Computed values

Compound; Symmetry; System; Method; DOS near EF (about ±0.2 eV) [states/eV per atom]; Largest atomic spin magnetic moment [μB]
PtRhCu2; Cmmm; on the lattice of PtAgCu2; LDA+SOC; 1.522; 0.000